DFT results

HSE06 on r2SCAN+rVV10 geometries predicts that a vacuum-separated HfO$_{2}$ (100) slab containing 6 cation planes and constructed from the nonpolar orthorhombic structure (space group Pbcn) (indexed on a 4.9 × 5.7 × 5.2 Å cell, with 1 × (O replaced by 2 F) on each face per 30 Å² cell) (remark: this method missed its lab check; the k-mesh can miss a band edge) has an ionization energy from the bulk VBM averaged over both surfaces of 9.65 eV.